Computed values

Ir(111)-(2×2) with 0.25 ML of O in fcc sites, surface Ir atom (bonded to 9 Ir, and to N of the adsorbate; 1.1 Å below the adsorbate-free surface's top heavy atom) beside intact adsorbed trisilylamine, θ = 0.98 nm⁻²
functional: r2SCAN+rVV10
remark: at best metastable, as a reacted form is lower
shortest bond length Ir-Ir: 2.73 Å
longest bond length Ir-Ir: 2.80 Å
bond length Ir-N (to the adsorbate): 2.37 Å